We ran r2SCAN and r2SCAN+rVV10 on Ag2HgGeTeS3 [Cm, no. 8] and found that its static dielectric constant κ is 15.2. We ran r2SCAN on Al4TiO8 [C2/m] and found that its static dielectric constant κ is 21.7. When La3GaO6 [Cmc21] is calculated with r2SCAN, the static dielectric constant κ is 17.3. When Ba3Rh(BO3)3 [R-3, no. 148] is calculated with r2SCAN, the static dielectric constant κ is 10.4. When K4P2S6·4H2O [P21/c] is calculated with r2SCAN, the static dielectric constant κ is 6.7. When La2NiPtO6 [C2/m, no. 12] is calculated with r2SCAN+U and HSE06, the static dielectric constant κ is 19.6. We ran r2SCAN+U and HSE06 on Cs2KFeF6 [Fm-3m] and found that its static dielectric constant κ is 7.2. When Cu2VO3(PO4) [Cm, no. 8] is calculated with r2SCAN and HSE06, the static dielectric constant κ is 8.2. We ran r2SCAN on pyrochlore La2Hf2O7 [Fd-3m] and found that its static dielectric constant κ is 26.9. As measured, La2Hf2O7 (pyrochlore, Fd-3m) has a static permittivity of 22 (298 K, approximate, 25 nm epitaxial film on Si(001), high frequency, C-V accumulation capacitance). We ran r2SCAN+U+rVV10 and HSE06 on CdCl2-type nickel diiodide [R-3m, no. 166] and found that its static dielectric constant κ is 7.2. Measurements on it find a static permittivity of 8 (in the basal plane, infrared reflectivity). When Cs2LiVO4 [Cmc21, no. 36] is calculated with r2SCAN, the static dielectric constant κ is 7.8. We ran r2SCAN and r2SCAN+rVV10 on TaI2Cl2 [Immm, no. 71] and found that its static dielectric constant κ is 7.4. When Ba3HfSn2O9 [P-3m1, no. 164] is calculated with r2SCAN, the static dielectric constant κ is 20.9. When SrZnOS [Cmc21] is calculated with r2SCAN, the static dielectric constant κ is 9.9. We ran r2SCAN on Ag2MgSiS4 [I-4, no. 82] and found that its static dielectric constant κ is 7.7. We ran PBEsol+U on Fe2P2O7 [P-1] and found that its static dielectric constant κ is 10.9. We ran r2SCAN and r2SCAN+rVV10 on pyrite-type CdSe2 and found that its static dielectric constant κ is 15.5. We ran r2SCAN on KAg2PS4 [I-42m, no. 121] and found that its static dielectric constant κ is 9.4. When dysprosium aluminium borate [R32, no. 155] is calculated with r2SCAN, the static dielectric constant κ is 10.2. We ran r2SCAN and r2SCAN+rVV10 on MgV2O2F8 [C2/m, no. 12] and found that its static dielectric constant κ is 4.6. When La3Re2O9 [P-1] is calculated with r2SCAN, the static dielectric constant κ is 25.4. When SnNbF6 [C2/m, no. 12] is calculated with r2SCAN and HSE06 (remark: has imaginary modes), the static dielectric constant κ is 24.4. When double perovskite Sr2CdTeO6 is calculated with r2SCAN, the static dielectric constant κ is 13.7. We ran r2SCAN on rubidium chlorate [R3m, no. 160] and found that its static dielectric constant κ is 5.4. We ran PBEsol+U on CoUS3 [Pnma, no. 62] and found that its static dielectric constant κ is 28.7. When Sr2NbN3 [C2/c, no. 15] is calculated with r2SCAN, the static dielectric constant κ is 14.8. When CaMnF5 [C2/c] is calculated with r2SCAN+U and HSE06, the static dielectric constant κ is 5.8. When RbGaH2 [Pnma, no. 62] is calculated with r2SCAN, the static dielectric constant κ is 7.8. When K4SnSb2F14 [P-1, no. 2] is calculated with r2SCAN, the static dielectric constant κ is 7.5. We ran r2SCAN+U and HSE06 on monoclinic lithium manganese sulfate and found that its static dielectric constant κ is 6.3. When RbCdAuS2 [Pcca] is calculated with r2SCAN and r2SCAN+rVV10, the static dielectric constant κ is 8.8. We ran r2SCAN and HSE06 on CaLa2RuO6 [P21/c, no. 14] and found that its static dielectric constant κ is 21.3.